DFT results

r2SCAN on HSE06 geometries predicts that N replacing O paired with Y replacing Zr (NO–YZr) in monoclinic ZrO2 (charge -1, spin 1/2, on the O site with 4 Zr at a mean 2.21 Å, about C1 symmetry, nucleus: Zr with 6 O at 2.07 to 2.25 Å and 1 N at 2.25 Å, 2.25 Å from the atom with the most spin) (remark: this charge is never the stable one; the sign means little, as η is near 1) has a quadrupole coupling eQVzz/h of ⁹¹Zr of -21.3 MHz.

DD-PBE0 on HSE06 geometries predicts that Y replacing Zr (YZr) in ZrHfO4 (Pc, no. 7) (polar orthorhombic phase, Hf and Zr in alternate (001) planes, charge 0, spin 1/2, about C1 symmetry, nucleus: Zr with 7 O at 1.98 to 2.27 Å, 3.12 Å from the atom with the most spin) (remark: a lower, rearranged state exists) has a quadrupole coupling eQVzz/h of ⁹¹Zr of 26.9 MHz and a net spin on the atom (in its Voronoi cell) of -0.006 electrons.